Q: What does PBEsol on r2SCAN+rVV10 geometries give for the short-circuited TiN(111)/Pca2_1-Hf0.5Zr0.5O2(001)/TiN(111) heterostructure with each electrode terminated by its N plane (8 cation planes thick, ordered alloy, rock-salt TiN strained to fit the film, abrupt single-domain model, polarization counted from cubic fluorite, with 1/2 O removed for each outermost cation at its top interface, polarized away from the top interface) (remark: not checked against measurements; an electrode reconstructed in the reference capacitor; includes any change in the interface's reconstruction)?
A: The energy change from the stoichiometric interface (relative to O2 at 0 K, uncorrected) is 1.60 eV per O removed.

Task: estimate the spin-polarized r2SCAN+rVV10 on geometries relaxed without spin result for the short-circuited TaN(111)/Pca2_1-Hf0.5Zr0.5O2(001)/TaN(111) heterostructure with each electrode terminated by its Ta plane (8 cation planes thick, ordered alloy, rock-salt TaN strained to fit the film, abrupt single-domain model, polarization counted from cubic fluorite, with 1/2 O removed for each outermost cation at its top interface, polarized toward the top interface) (remark: not checked against measurements; an electrode reconstructed; an electrode reconstructed in the reference capacitor; includes any change in the interface's reconstruction).
Answer: energy change from the stoichiometric interface (relative to O2 at 0 K, uncorrected) 5.51 eV per O removed

Task: estimate the PBEsol with a finer k-mesh on r2SCAN+rVV10 geometries result for a shorted capacitor of polar (Pca21) Hf0.5Zr0.5O2 (001) between O-ended RuO2(100) electrodes (8 cation planes thick, ordered alloy, rutile RuO2 strained to fit the film, abrupt single-domain model, polarization counted from cubic fluorite, with 1 O removed for each outermost cation at its top interface, polarized toward the top interface) (remark: not checked against measurements; an electrode reconstructed; an energy is sensitive to spin; the reference film became distorted at an interface; includes any change in the interface's reconstruction).
Answer: energy change from the stoichiometric interface (relative to O2 at 0 K, uncorrected) 2.95 eV per O removed

Q: What does PBEsol on r2SCAN+rVV10 geometries give for an orthorhombic (Pca2_1) ZrO2(001) ferroelectric capacitor with W(110) electrodes at zero bias (8 cation planes thick, bcc W strained to fit the film, abrupt single-domain model, polarization counted from cubic fluorite, with 1/2 O removed for each outermost cation at its top interface, polarized away from the top interface) (remark: not checked against measurements; includes any change in the interface's reconstruction)?
A: The energy change from the stoichiometric interface (relative to O2 at 0 K, uncorrected) is 4.12 eV per O removed.

Task: estimate the PBEsol on r2SCAN+rVV10 geometries result for an orthorhombic (Pca2_1) HfO2(111) ferroelectric capacitor with Ru(0001) electrodes at zero bias (6 cation planes thick, hcp Ru strained to fit the film, abrupt single-domain model, polarization counted from cubic fluorite, with 1/2 O removed for each outermost cation at its top interface, polarized toward the top interface) (remark: not checked against measurements; includes any change in the interface's reconstruction).
Answer: energy change from the stoichiometric interface (relative to O2 at 0 K, uncorrected) 3.56 eV per O removed